Relaxed structures from a DFT study of the reaction O-HfCl3* + H2O → O-HfCl2(OH)* + HCl (co-reactant's ligand exchange; following O-H* + HfCl4 → O-HfCl3* + HCl; the grafted Hf is bonded to one O and one OH of the surface) on amorphous InGaZnO4 with 6.9 OH per nm²

They can include metastable forms and reference structures, such as a clean host or a free molecule. Learned potentials proposed many of the starting structures, and made any amorphous part.

A slab (Cl3Ga12H13HfIn12O55Zn12), relaxed in r2SCAN+rVV10 with the first 49 atoms held:
108
Lattice="10.829 0 0 0.3179 10.7511 0 0 0 30" pbc="T T F"
H 6.159 1.301 6.038
H 9.985 6.903 6
O 6.706 1.677 6.732
H 1.831 8.44 6.737
O 10.09 6.826 6.95
O 8.868 9.608 7.05
H 6.772 5.285 7.134
O 2.513 8.651 7.381
H 3.297 10.146 7.561
Zn 3.717 7.121 7.902
Zn 6.086 3.032 8.03
O 6.423 4.947 7.963
O 2.601 5.678 8.016
In 7.698 0.346 8.124
Zn 0.766 6.134 8.088
Ga 9.493 8.29 8.071
O 3.888 10.652 8.162
O 5.386 7.717 8.442
O 4.489 2.702 9.114
O 0.259 7.92 9.051
O 1.716 3.176 9.243
Zn 1.709 9.127 9.236
Ga 4.83 9.322 9.173
O 7.258 2.042 9.269
In 2.622 1.39 9.402
H 9.552 5.044 9.396
O 10.501 5.272 9.447
O 6.345 10.305 9.376
O 8.415 7.617 9.45
In 3.377 4.463 9.578
In 6.727 6.307 9.645
O 9.246 10.389 9.787
O 0.994 0.127 9.881
O 3.435 8.629 10.243
In 5.629 1.426 10.6
O 8.09 4.944 10.619
O 4.987 5.459 10.582
Ga 10.218 0.599 10.681
O 9.913 2.411 10.734
Zn 8.079 2.971 10.749
In 10.23 7.105 10.838
In 7.68 9.351 10.783
In 0.573 3.853 10.89
O 3.678 0.929 11.12
O 2.184 5.177 11.183
Zn 4.381 7.154 11.381
O 6.287 7.765 11.385
O 6.467 2.804 11.964
Zn 2.419 8.977 11.968
O 0.557 8.523 11.857
O 6.561 0.073 11.982
O 10.431 5.542 12.203
O 1.527 2.364 12.275
Zn 5.696 4.584 12.269
Ga 8.705 4.993 12.427
O 8.756 8.309 12.43
O 10.003 0.356 12.538
Ga 2.91 1.227 12.827
O 3.268 7.352 12.884
Ga 7.107 7.545 13.083
Ga 10.252 9.335 13.058
O 8.939 3.325 13.168
O 7.202 5.719 13.21
In 2.248 5.45 13.274
O 2.969 10.182 13.317
In 6.454 1.247 13.621
In 10.764 2.198 13.638
O 4.233 4.674 13.579
O 4.365 1.72 13.903
O 5.957 8.457 14.158
Zn 4.072 8.576 14.183
O 0.98 4.054 14.606
Ga 4.723 3.352 14.715
O 1.191 6.651 14.717
O 10.715 9.572 14.816
O 1.462 1.317 14.87
O 6.541 2.987 14.925
Ga 8.308 3.431 14.936
Zn 1.797 10.193 14.96
O 7.225 0.013 15.119
H 1.742 7.319 15.182
O 9.445 2.053 15.406
O 9.12 4.952 15.502
O 8.314 8.005 15.56
O 2.793 8.67 15.647
Ga 6.867 9.138 15.63
Zn 9.048 0.21 15.655
Ga 0.197 5.413 15.765
In 1.727 2.749 16.324
O 3.777 3.435 16.299
Zn 10.232 8.474 16.393
Ga 8.414 6.384 16.471
H 3.155 8.73 16.542
H 3.896 4.241 16.816
H 10.163 2.103 16.855
O 10.209 6.688 16.959
O 5.682 8.937 16.977
O 1.269 4.653 17.165
O 6.901 5.921 17.297
O 10.012 10.201 17.338
O 0.064 1.998 17.531
H 6.392 6.711 17.523
H 5.648 9.659 17.611
Cl 2.673 0.899 17.955
H 0.884 4.765 18.041
Hf 0.244 0.18 18.455
Cl 1.593 8.742 18.645
Cl 10.211 0.609 20.57

A slab (Cl3Ga12H15HfIn12O56Zn12), relaxed in r2SCAN+rVV10 with the first 49 atoms held:
111
Lattice="10.829 0 0 0.3179 10.7511 0 0 0 30" pbc="T T F"
H 6.159 1.301 6.038
H 9.985 6.903 6
O 6.706 1.677 6.732
H 1.831 8.44 6.737
O 10.09 6.826 6.95
O 8.868 9.608 7.05
H 6.772 5.285 7.134
O 2.513 8.651 7.381
H 3.297 10.146 7.561
Zn 3.717 7.121 7.902
Zn 6.086 3.032 8.03
O 6.423 4.947 7.963
O 2.601 5.678 8.016
In 7.698 0.346 8.124
Zn 0.766 6.134 8.088
Ga 9.493 8.29 8.071
O 3.888 10.652 8.162
O 5.386 7.717 8.442
O 4.489 2.702 9.114
O 0.259 7.92 9.051
O 1.716 3.176 9.243
Zn 1.709 9.127 9.236
Ga 4.83 9.322 9.173
O 7.258 2.042 9.269
In 2.622 1.39 9.402
H 9.552 5.044 9.396
O 10.501 5.272 9.447
O 6.345 10.305 9.376
O 8.415 7.617 9.45
In 3.377 4.463 9.578
In 6.727 6.307 9.645
O 9.246 10.389 9.787
O 0.994 0.127 9.881
O 3.435 8.629 10.243
In 5.629 1.426 10.6
O 8.09 4.944 10.619
O 4.987 5.459 10.582
Ga 10.218 0.599 10.681
O 9.913 2.411 10.734
Zn 8.079 2.971 10.749
In 10.23 7.105 10.838
In 7.68 9.351 10.783
In 0.573 3.853 10.89
O 3.678 0.929 11.12
O 2.184 5.177 11.183
Zn 4.381 7.154 11.381
O 6.287 7.765 11.385
O 6.467 2.804 11.964
Zn 2.419 8.977 11.968
O 0.567 8.508 11.878
O 6.606 0.107 11.969
O 10.42 5.535 12.207
O 1.524 2.391 12.328
Zn 5.687 4.593 12.271
Ga 8.682 5.007 12.418
O 8.778 8.317 12.374
O 10.033 0.349 12.559
Ga 2.913 1.241 12.792
O 3.242 7.348 12.873
Ga 10.251 9.316 13.074
O 8.927 3.34 13.177
O 7.162 5.713 13.189
Ga 7.131 7.575 13.174
In 2.233 5.45 13.263
O 2.856 10.236 13.318
In 6.438 1.275 13.601
O 4.194 4.644 13.553
In 10.747 2.209 13.669
O 4.346 1.699 13.891
O 5.816 8.676 13.968
Zn 3.97 8.616 14.152
O 0.928 4.09 14.62
Ga 4.659 3.337 14.718
O 1.166 6.676 14.672
O 6.492 3.008 14.936
Ga 8.258 3.449 14.921
O 10.665 9.561 14.87
O 1.347 1.365 15.04
O 7.998 7.841 15.01
Zn 1.735 10.259 14.958
O 7.192 0.056 15.13
H 1.719 7.34 15.135
O 9.381 2.068 15.42
O 9.059 4.962 15.538
Ga 6.775 9.18 15.456
Zn 9.025 0.199 15.625
O 2.73 8.715 15.647
Ga 10.954 5.482 15.713
Ga 8.353 6.526 16.246
O 3.712 3.449 16.273
In 1.681 2.894 16.373
H 3.105 8.757 16.535
H 10.07 2.203 16.749
Zn 10.639 8.625 16.667
O 10.097 6.865 16.784
H 4.227 3.835 17.049
O 5.851 8.872 16.984
O 1.126 4.787 17.181
O 6.96 6.275 17.365
H 6.469 7.114 17.449
O 9.947 10.337 17.384
O 10.733 2.183 17.533
H 5.872 9.596 17.617
H 5.877 5.105 17.835
H 0.687 4.857 18.034
O 5.172 4.468 18.126
Cl 2.547 1.159 18.251
Hf 0.121 0.445 18.484
Cl 1.475 8.884 18.483
H 5.585 3.875 18.758
Cl 10.071 0.774 20.613

A slab (Cl3Ga12H15HfIn12O56Zn12), relaxed in r2SCAN+rVV10 with the first 49 atoms held:
111
Lattice="10.829 0 0 0.3179 10.7511 0 0 0 30" pbc="T T F"
H 6.159 1.301 6.038
H 9.985 6.903 6
O 6.706 1.677 6.732
H 1.831 8.44 6.737
O 10.09 6.826 6.95
O 8.868 9.608 7.05
H 6.772 5.285 7.134
O 2.513 8.651 7.381
H 3.297 10.146 7.561
Zn 3.717 7.121 7.902
Zn 6.086 3.032 8.03
O 6.423 4.947 7.963
O 2.601 5.678 8.016
In 7.698 0.346 8.124
Zn 0.766 6.134 8.088
Ga 9.493 8.29 8.071
O 3.888 10.652 8.162
O 5.386 7.717 8.442
O 4.489 2.702 9.114
O 0.259 7.92 9.051
O 1.716 3.176 9.243
Zn 1.709 9.127 9.236
Ga 4.83 9.322 9.173
O 7.258 2.042 9.269
In 2.622 1.39 9.402
H 9.552 5.044 9.396
O 10.501 5.272 9.447
O 6.345 10.305 9.376
O 8.415 7.617 9.45
In 3.377 4.463 9.578
In 6.727 6.307 9.645
O 9.246 10.389 9.787
O 0.994 0.127 9.881
O 3.435 8.629 10.243
In 5.629 1.426 10.6
O 8.09 4.944 10.619
O 4.987 5.459 10.582
Ga 10.218 0.599 10.681
O 9.913 2.411 10.734
Zn 8.079 2.971 10.749
In 10.23 7.105 10.838
In 7.68 9.351 10.783
In 0.573 3.853 10.89
O 3.678 0.929 11.12
O 2.184 5.177 11.183
Zn 4.381 7.154 11.381
O 6.287 7.765 11.385
O 6.467 2.804 11.964
Zn 2.419 8.977 11.968
O 0.555 8.526 11.862
O 6.561 0.072 11.989
O 10.43 5.507 12.181
O 1.505 2.34 12.283
Zn 5.721 4.594 12.258
O 8.751 8.308 12.426
O 9.98 0.368 12.541
Ga 8.72 4.956 12.516
Ga 2.913 1.233 12.807
O 3.298 7.375 12.893
Ga 10.232 9.348 13.042
Ga 7.11 7.537 13.088
O 8.851 3.255 13.243
In 2.3 5.45 13.249
O 7.17 5.714 13.198
O 2.951 10.194 13.321
In 6.557 1.308 13.591
In 10.714 2.255 13.644
O 4.26 4.673 13.579
O 4.367 1.68 13.899
O 5.97 8.495 14.174
Zn 4.089 8.645 14.15
O 1.097 4.058 14.552
Ga 4.716 3.312 14.685
O 1.257 6.706 14.666
O 10.684 9.574 14.806
O 1.327 1.297 14.906
O 6.527 2.972 14.905
Zn 1.765 10.182 14.937
O 9.314 5.185 15.024
O 7.354 0.029 15.072
Ga 8.283 3.588 15.126
H 1.823 7.355 15.141
O 8.282 7.874 15.473
O 9.465 2.209 15.568
Ga 0.264 5.447 15.639
O 2.818 8.702 15.645
Ga 6.988 9.171 15.56
Zn 9.15 0.33 15.682
In 1.729 2.74 16.294
O 3.772 3.488 16.29
Zn 10.216 8.431 16.313
Ga 8.507 6.282 16.41
H 3.651 4.409 16.555
H 3.06 8.734 16.58
O 7.688 4.626 16.763
H 10.211 2.166 16.965
O 10.261 6.658 16.95
O 1.29 4.667 17.087
O 6.118 8.985 17.16
H 6.912 4.486 17.31
O 10.077 10.162 17.323
O 0.134 1.997 17.618
H 5.815 9.788 17.593
Cl 2.746 0.817 17.84
H 6.981 7.862 17.897
H 0.896 4.826 17.951
O 7.555 7.057 18.109
Hf 0.312 0.139 18.433
Cl 1.681 8.704 18.673
H 8.211 7.33 18.76
Cl 10.261 0.492 20.566

A slab (Cl3Ga12H15HfIn12O56Zn12), relaxed in r2SCAN+rVV10 with the first 49 atoms held:
111
Lattice="10.829 0 0 0.3179 10.7511 0 0 0 30" pbc="T T F"
H 6.159 1.301 6.038
H 9.985 6.903 6
O 6.706 1.677 6.732
H 1.831 8.44 6.737
O 10.09 6.826 6.95
O 8.868 9.608 7.05
H 6.772 5.285 7.134
O 2.513 8.651 7.381
H 3.297 10.146 7.561
Zn 3.717 7.121 7.902
Zn 6.086 3.032 8.03
O 6.423 4.947 7.963
O 2.601 5.678 8.016
In 7.698 0.346 8.124
Zn 0.766 6.134 8.088
Ga 9.493 8.29 8.071
O 3.888 10.652 8.162
O 5.386 7.717 8.442
O 4.489 2.702 9.114
O 0.259 7.92 9.051
O 1.716 3.176 9.243
Zn 1.709 9.127 9.236
Ga 4.83 9.322 9.173
O 7.258 2.042 9.269
In 2.622 1.39 9.402
H 9.552 5.044 9.396
O 10.501 5.272 9.447
O 6.345 10.305 9.376
O 8.415 7.617 9.45
In 3.377 4.463 9.578
In 6.727 6.307 9.645
O 9.246 10.389 9.787
O 0.994 0.127 9.881
O 3.435 8.629 10.243
In 5.629 1.426 10.6
O 8.09 4.944 10.619
O 4.987 5.459 10.582
Ga 10.218 0.599 10.681
O 9.913 2.411 10.734
Zn 8.079 2.971 10.749
In 10.23 7.105 10.838
In 7.68 9.351 10.783
In 0.573 3.853 10.89
O 3.678 0.929 11.12
O 2.184 5.177 11.183
Zn 4.381 7.154 11.381
O 6.287 7.765 11.385
O 6.467 2.804 11.964
Zn 2.419 8.977 11.968
O 0.554 8.526 11.863
O 6.561 0.073 11.989
O 10.429 5.507 12.18
O 1.505 2.34 12.281
Zn 5.721 4.593 12.257
O 8.75 8.308 12.427
O 9.98 0.368 12.541
Ga 8.719 4.956 12.515
Ga 2.913 1.234 12.807
O 3.298 7.376 12.893
Ga 10.231 9.348 13.043
Ga 7.109 7.537 13.087
O 8.852 3.256 13.244
In 2.301 5.45 13.249
O 7.171 5.714 13.199
O 2.952 10.193 13.32
In 6.556 1.307 13.592
In 10.713 2.254 13.642
O 4.26 4.673 13.578
O 4.367 1.681 13.899
O 5.971 8.493 14.176
Zn 4.09 8.646 14.151
O 1.098 4.058 14.551
Ga 4.718 3.313 14.685
O 1.257 6.706 14.664
O 10.683 9.576 14.807
O 1.329 1.298 14.901
O 6.529 2.971 14.904
Zn 1.765 10.182 14.936
O 9.315 5.185 15.028
O 7.352 0.028 15.075
Ga 8.284 3.587 15.127
H 1.822 7.356 15.138
O 8.284 7.875 15.481
O 9.465 2.208 15.569
Ga 0.265 5.447 15.639
O 2.818 8.702 15.643
Ga 6.987 9.169 15.563
Zn 9.147 0.33 15.686
In 1.734 2.741 16.289
O 3.775 3.49 16.29
Zn 10.215 8.432 16.315
Ga 8.509 6.281 16.414
H 3.654 4.411 16.556
H 3.056 8.73 16.579
O 7.686 4.627 16.762
H 10.215 2.166 16.962
O 10.264 6.658 16.953
O 1.294 4.668 17.085
O 6.115 8.977 17.161
H 6.912 4.486 17.313
O 10.078 10.163 17.326
O 0.141 1.997 17.614
H 5.799 9.776 17.593
Cl 2.752 0.814 17.83
H 6.979 7.855 17.901
H 0.905 4.828 17.95
O 7.557 7.053 18.115
Hf 0.318 0.141 18.431
Cl 1.689 8.705 18.669
H 8.216 7.334 18.761
Cl 10.279 0.499 20.567

A slab (Cl3Ga12H15HfIn12O56Zn12), relaxed in r2SCAN+rVV10 with the first 49 atoms held:
111
Lattice="10.829 0 0 0.3179 10.7511 0 0 0 30" pbc="T T F"
H 6.159 1.301 6.038
H 9.985 6.903 6
O 6.706 1.677 6.732
H 1.832 8.44 6.737
O 10.09 6.826 6.95
O 8.868 9.608 7.05
H 6.772 5.285 7.134
O 2.513 8.651 7.381
H 3.297 10.146 7.561
Zn 3.717 7.121 7.902
Zn 6.086 3.032 8.03
O 6.423 4.947 7.963
O 2.601 5.678 8.016
In 7.698 0.346 8.124
Zn 0.766 6.134 8.088
Ga 9.493 8.29 8.071
O 3.888 10.652 8.162
O 5.386 7.717 8.442
O 4.489 2.702 9.114
O 0.259 7.92 9.051
O 1.716 3.176 9.243
Zn 1.709 9.127 9.236
Ga 4.83 9.322 9.173
O 7.258 2.042 9.269
In 2.622 1.39 9.402
H 9.552 5.044 9.396
O 10.501 5.272 9.447
O 8.415 7.617 9.45
O 6.345 10.305 9.376
In 3.377 4.463 9.578
In 6.727 6.307 9.645
O 9.246 10.39 9.787
O 0.994 0.127 9.881
O 3.435 8.628 10.243
In 5.629 1.426 10.6
O 8.09 4.944 10.619
O 4.987 5.459 10.582
Ga 10.218 0.599 10.681
O 9.913 2.411 10.734
Zn 8.079 2.971 10.749
In 10.23 7.105 10.838
In 7.68 9.351 10.783
In 0.573 3.853 10.89
O 3.678 0.929 11.12
O 2.184 5.177 11.183
Zn 4.381 7.154 11.381
O 6.286 7.765 11.385
O 6.467 2.804 11.964
Zn 2.419 8.978 11.968
O 0.556 8.529 11.844
O 6.562 0.071 11.982
O 10.429 5.542 12.201
O 1.53 2.359 12.255
Zn 5.693 4.579 12.275
Ga 8.704 4.993 12.425
O 8.751 8.303 12.447
O 9.988 0.358 12.534
Ga 2.908 1.219 12.839
O 3.284 7.354 12.89
Ga 7.091 7.536 13.07
Ga 10.256 9.337 13.053
O 8.934 3.332 13.181
O 7.201 5.714 13.212
In 2.268 5.446 13.271
O 2.981 10.169 13.324
In 6.492 1.25 13.623
In 10.757 2.201 13.613
O 4.243 4.661 13.599
O 4.388 1.701 13.898
O 5.982 8.42 14.199
Zn 4.082 8.591 14.19
O 0.987 4.055 14.585
Ga 4.732 3.324 14.724
O 1.222 6.658 14.708
O 1.466 1.316 14.808
O 10.729 9.547 14.802
O 6.559 2.987 14.934
Ga 8.327 3.452 14.96
Zn 1.809 10.191 15.001
O 7.621 10.745 15.086
H 1.779 7.308 15.189
O 9.469 2.072 15.416
O 9.148 4.98 15.52
Zn 9.116 0.218 15.668
O 2.815 8.668 15.691
Ga 6.858 9.172 15.659
Ga 0.242 5.417 15.758
O 8.286 8.038 15.824
In 1.714 2.721 16.292
O 3.78 3.374 16.311
Zn 10.247 8.485 16.408
H 3.322 8.828 16.502
Ga 8.487 6.363 16.596
H 3.82 4.216 16.78
H 10.161 2.217 16.891
O 5.512 9.199 16.868
O 10.303 6.694 16.979
O 1.372 4.67 17.128
O 10.214 10.217 17.307
H 5.485 9.979 17.431
O 7.087 5.729 17.503
O 10.882 2.159 17.579
Cl 2.544 0.656 17.743
H 6.559 6.437 17.885
H 0.983 4.761 18.005
Hf 0.062 0.399 18.662
Cl 1.315 9.18 19.693
Cl 9.097 0.935 20.133
O 1.206 1.628 20.329
H 2.054 1.236 20.571
H 0.658 1.648 21.124

A slab (Cl3Ga12H13HfIn12O55Zn12), relaxed in r2SCAN+rVV10 with the first 49 atoms held:
108
Lattice="10.829 0 0 0.3179 10.7511 0 0 0 30" pbc="T T F"
H 6.159 1.301 6.038
H 9.985 6.903 6
O 6.706 1.677 6.732
H 1.831 8.44 6.737
O 10.09 6.826 6.95
O 8.868 9.608 7.05
H 6.772 5.285 7.134
O 2.513 8.651 7.381
H 3.297 10.146 7.561
Zn 3.717 7.121 7.902
Zn 6.086 3.032 8.03
O 6.423 4.947 7.963
O 2.601 5.678 8.016
In 7.698 0.346 8.124
Zn 0.766 6.134 8.088
Ga 9.493 8.29 8.071
O 3.888 10.652 8.162
O 5.386 7.717 8.442
O 4.489 2.702 9.114
O 0.259 7.92 9.051
O 1.716 3.176 9.243
Zn 1.709 9.127 9.236
Ga 4.83 9.322 9.173
O 7.258 2.042 9.269
In 2.622 1.39 9.402
H 9.552 5.044 9.396
O 10.501 5.272 9.447
O 6.345 10.305 9.376
O 8.415 7.617 9.45
In 3.377 4.463 9.578
In 6.727 6.307 9.645
O 9.246 10.389 9.787
O 0.994 0.127 9.881
O 3.435 8.629 10.243
In 5.629 1.426 10.6
O 8.09 4.944 10.619
O 4.987 5.459 10.582
Ga 10.218 0.599 10.681
O 9.913 2.411 10.734
Zn 8.079 2.971 10.749
In 10.23 7.105 10.838
In 7.68 9.351 10.783
In 0.573 3.853 10.89
O 3.678 0.929 11.12
O 2.184 5.177 11.183
Zn 4.381 7.154 11.381
O 6.287 7.765 11.385
O 6.467 2.804 11.964
Zn 2.419 8.977 11.968
O 0.569 8.504 11.881
O 6.603 0.106 11.97
O 10.424 5.533 12.207
O 1.523 2.389 12.317
Zn 5.696 4.599 12.267
Ga 8.686 5.006 12.42
O 8.782 8.313 12.366
O 10.03 0.342 12.555
Ga 2.909 1.243 12.796
O 3.241 7.349 12.871
Ga 10.25 9.31 13.075
O 8.92 3.328 13.164
O 7.166 5.713 13.185
Ga 7.139 7.575 13.178
In 2.231 5.456 13.258
O 2.867 10.234 13.315
In 6.432 1.267 13.606
In 10.736 2.2 13.645
O 4.205 4.668 13.566
O 4.335 1.713 13.913
O 5.824 8.672 13.965
Zn 3.98 8.614 14.15
O 0.935 4.088 14.61
Ga 4.682 3.354 14.709
O 1.18 6.676 14.682
O 6.5 3.001 14.932
Ga 8.265 3.447 14.917
O 10.669 9.557 14.869
O 1.354 1.355 14.999
O 8.019 7.852 15.006
Zn 1.738 10.244 14.952
O 7.189 0.048 15.128
H 1.732 7.341 15.145
O 9.386 2.062 15.411
O 9.082 4.968 15.48
Ga 6.774 9.167 15.465
Zn 9.019 0.196 15.623
O 2.743 8.711 15.646
Ga 10.954 5.482 15.704
Ga 8.331 6.5 16.231
In 1.648 2.869 16.343
O 3.723 3.465 16.293
H 3.138 8.776 16.524
Zn 10.606 8.606 16.656
H 10.059 2.193 16.759
H 3.927 4.228 16.847
O 10.083 6.843 16.785
O 5.797 8.877 16.958
O 1.162 4.78 17.167
O 6.902 6.115 17.232
H 6.391 6.922 17.393
O 9.939 10.325 17.379
O 10.733 2.17 17.53
H 5.849 9.584 17.609
H 0.719 4.846 18.019
Cl 2.551 1.114 18.152
Hf 0.126 0.418 18.471
Cl 1.466 8.857 18.472
Cl 10.129 0.743 20.617

A slab (Cl2Ga12H14HfIn12O56Zn12), relaxed in r2SCAN+rVV10 with the first 49 atoms held:
109
Lattice="10.829 0 0 0.3179 10.7511 0 0 0 30" pbc="T T F"
H 6.159 1.301 6.038
H 9.985 6.903 6
O 6.706 1.677 6.732
H 1.831 8.44 6.737
O 10.09 6.826 6.95
O 8.868 9.608 7.05
H 6.772 5.285 7.134
O 2.513 8.651 7.381
H 3.297 10.146 7.561
Zn 3.717 7.121 7.902
Zn 6.086 3.032 8.03
O 6.423 4.947 7.963
O 2.601 5.678 8.016
In 7.698 0.346 8.124
Zn 0.766 6.134 8.088
Ga 9.493 8.29 8.071
O 3.888 10.652 8.162
O 5.386 7.717 8.442
O 4.489 2.702 9.114
O 0.259 7.92 9.051
O 1.716 3.176 9.243
Zn 1.709 9.127 9.236
Ga 4.83 9.322 9.173
O 7.258 2.042 9.269
In 2.622 1.39 9.402
H 9.552 5.044 9.396
O 10.501 5.272 9.447
O 6.345 10.305 9.376
O 8.415 7.617 9.45
In 3.377 4.463 9.578
In 6.727 6.307 9.645
O 9.246 10.389 9.787
O 0.994 0.127 9.881
O 3.435 8.629 10.243
In 5.629 1.426 10.6
O 8.09 4.944 10.619
O 4.987 5.459 10.582
Ga 10.218 0.599 10.681
O 9.913 2.411 10.734
Zn 8.079 2.971 10.749
In 10.23 7.105 10.838
In 7.68 9.351 10.783
In 0.573 3.853 10.89
O 3.678 0.929 11.12
O 2.184 5.177 11.183
Zn 4.381 7.154 11.381
O 6.287 7.765 11.385
O 6.467 2.804 11.964
Zn 2.419 8.977 11.968
O 0.568 8.502 11.886
O 6.625 0.121 11.959
O 10.431 5.547 12.217
O 1.521 2.399 12.334
Zn 5.7 4.598 12.269
Ga 8.689 5.016 12.415
O 8.785 8.322 12.39
O 10.031 0.344 12.552
Ga 2.9 1.237 12.796
O 3.225 7.333 12.857
Ga 10.268 9.32 13.09
O 8.936 3.352 13.17
O 7.173 5.721 13.191
Ga 7.142 7.586 13.178
In 2.227 5.439 13.264
O 2.855 10.231 13.314
In 6.424 1.252 13.613
O 4.207 4.67 13.57
In 10.732 2.17 13.659
O 4.328 1.705 13.912
O 5.836 8.718 13.898
Zn 3.992 8.603 14.089
O 0.918 4.085 14.634
Ga 4.671 3.343 14.705
O 1.281 6.659 14.778
O 6.493 3.007 14.929
Ga 8.264 3.448 14.91
O 10.701 9.569 14.882
O 1.358 1.33 15.008
Zn 1.807 10.21 15.021
O 7.136 0.018 15.134
O 7.946 7.829 15.056
H 1.866 7.272 15.261
O 9.35 2.027 15.377
Ga 6.688 9.155 15.485
O 9.073 4.946 15.569
Zn 8.954 0.169 15.659
Ga 10.983 5.464 15.75
O 2.964 8.774 15.733
O 3.707 3.486 16.287
Ga 8.379 6.529 16.266
In 1.643 2.824 16.37
H 3.707 8.949 16.353
H 10.023 2.178 16.733
H 3.799 4.334 16.737
Zn 10.629 8.633 16.662
O 10.13 6.851 16.8
O 5.548 8.931 16.871
O 1.182 4.743 17.211
H 5.808 8.106 17.315
O 6.969 6.421 17.394
O 9.766 10.308 17.425
O 10.684 2.155 17.509
H 2.169 9.092 17.792
O 1.24 9.307 17.903
H 0.729 4.772 18.06
Cl 2.522 1.154 18.215
H 7.166 5.981 18.225
Hf 0.068 0.363 18.408
Cl 10.296 0.484 20.664

A slab (Cl2Ga12H14HfIn12O56Zn12), relaxed in r2SCAN+rVV10 with the first 49 atoms held:
109
Lattice="10.829 0 0 0.3179 10.7511 0 0 0 30" pbc="T T F"
H 6.159 1.301 6.038
H 9.985 6.903 6
O 6.706 1.677 6.732
H 1.831 8.44 6.737
O 10.09 6.826 6.95
O 8.868 9.608 7.05
H 6.772 5.285 7.134
O 2.513 8.651 7.381
H 3.297 10.146 7.561
Zn 3.717 7.121 7.902
Zn 6.086 3.032 8.03
O 6.423 4.947 7.963
O 2.601 5.678 8.016
In 7.698 0.346 8.124
Zn 0.766 6.134 8.088
Ga 9.493 8.29 8.071
O 3.888 10.652 8.162
O 5.386 7.717 8.442
O 4.489 2.702 9.114
O 0.259 7.92 9.051
O 1.716 3.176 9.243
Zn 1.709 9.127 9.236
Ga 4.83 9.322 9.173
O 7.258 2.042 9.269
In 2.622 1.39 9.402
H 9.552 5.044 9.396
O 10.501 5.272 9.447
O 6.345 10.305 9.376
O 8.415 7.617 9.45
In 3.377 4.463 9.578
In 6.727 6.307 9.645
O 9.246 10.389 9.787
O 0.994 0.127 9.881
O 3.435 8.629 10.243
In 5.629 1.426 10.6
O 8.09 4.944 10.619
O 4.987 5.459 10.582
Ga 10.218 0.599 10.681
O 9.913 2.411 10.734
Zn 8.079 2.971 10.749
In 10.23 7.105 10.838
In 7.68 9.351 10.783
In 0.573 3.853 10.89
O 3.678 0.929 11.12
O 2.184 5.177 11.183
Zn 4.381 7.154 11.381
O 6.287 7.765 11.385
O 6.467 2.804 11.964
Zn 2.419 8.977 11.968
O 0.551 8.531 11.852
O 6.557 0.069 11.982
O 10.43 5.544 12.198
O 1.533 2.361 12.274
Zn 5.692 4.579 12.277
Ga 8.705 4.999 12.425
O 10 0.359 12.537
O 8.743 8.305 12.452
Ga 2.918 1.224 12.832
O 3.287 7.356 12.891
Ga 7.084 7.541 13.072
Ga 10.244 9.338 13.059
O 8.94 3.339 13.175
O 7.199 5.719 13.212
In 2.264 5.443 13.272
O 2.98 10.176 13.317
In 6.5 1.254 13.622
In 10.768 2.204 13.64
O 4.24 4.66 13.599
O 4.391 1.7 13.895
O 5.984 8.419 14.222
Zn 4.088 8.591 14.188
O 0.997 4.052 14.598
Ga 4.73 3.323 14.723
O 1.199 6.66 14.683
O 10.706 9.541 14.814
O 1.454 1.307 14.866
O 6.558 2.995 14.927
Ga 8.322 3.467 14.948
Zn 1.776 10.181 14.948
H 1.749 7.333 15.144
O 7.625 10.739 15.072
O 9.441 2.069 15.398
O 9.155 4.989 15.509
O 2.787 8.664 15.636
Zn 9.106 0.217 15.686
Ga 6.867 9.176 15.675
Ga 0.249 5.423 15.76
O 8.298 8.056 15.873
In 1.72 2.733 16.339
O 3.806 3.341 16.325
Zn 10.261 8.502 16.464
H 3.126 8.73 16.541
Ga 8.497 6.364 16.598
H 3.891 4.159 16.83
H 10.103 2.219 16.867
O 5.537 9.264 16.901
O 10.308 6.694 16.989
O 1.383 4.695 17.134
O 10.197 10.251 17.342
O 7.088 5.703 17.477
O 10.816 2.174 17.561
H 5.793 9.667 17.734
H 3.049 0.666 17.828
O 2.222 1.156 17.791
H 6.535 6.398 17.847
H 1.004 4.821 18.01
Hf 0.385 0.369 18.446
Cl 2.005 9.066 18.704
Cl 10.442 0.755 20.621
